When a substitutional Si impurity at the Ga site paired with the O self-interstitial in monoclinic Ga2O3 (charge 0, spin 1/2, on the Ga site with 4 O at a mean 1.84 Å, about C1 symmetry, nucleus: Ga with 6 O at 1.93 to 2.12 Å, 2.6 Å from the atom with the most spin) is calculated with PBEsol on HSE06 geometries (remark: this charge is never the stable one), the nuclear quadrupole coupling constant (NQCC) of gallium-69 is -14.5 MHz and the net unpaired spin inside the atomic Voronoi polyhedron is -0.002 electrons.

We ran DD-PBE0 on HSE06 geometries on Fe on Ga's site in wurtzite GaN in P63mc (charge -1, spin 2, about Cs symmetry, nucleus: Ga with 4 N at 1.91 to 1.97 Å, 3.18 Å from the atom with the most spin, mean of 2 alike) and found that its nuclear quadrupole coupling constant (NQCC) of gallium-69 is -13.5 MHz and its net unpaired spin inside the atomic Voronoi polyhedron is 0.004 electrons.

We ran HSE06 on Al on Ga's site next to interstitial F in InGaZnO4 in P2/m (Ga and Zn ordered in rows, charge 0, spin 1/2, about C1 symmetry, nucleus: Ga with 4 O at 1.83 to 1.87 Å, 1.83 Å from the atom with the most spin) and found that its nuclear quadrupole coupling constant (NQCC) of gallium-69 is -16.2 MHz, its asymmetry parameter of the electric-field-gradient (EFG) tensor is 0.55, its net unpaired spin inside the atomic Voronoi polyhedron is -0.009 electrons, its PAW-sphere s spin population of the atom is -0.005 electrons, its local p-channel spin population (PAW-sphere projection) is -0.009 electrons and its d-orbital spin population in the atom's PAW sphere is 0.002 electrons.